When Pb3I4Br2 (R-3m) is calculated with rev-vdW-DF2, the calculated smallest direct band-gap energy E_g,dir is 2.10 eV.